formula & system & method & remark & isotropic hf interaction constant a of ⁶⁹Ga [MHz] & dipolar hyperfine coupling T(⁶⁹Ga) (A∥ = A_iso + 2T) [MHz] \\
\hline
wurtzite GaN & Ca_Ga–In_Ga pair, charge 0, spin 1/2, about C1 symmetry, nucleus: Ga with 4 N at 1.92 to 1.95 Å, 1.95 Å from the atom with the most spin & DFT-HSE06 & the isotropic part lacks core polarization & -96.7 & 1.26 \\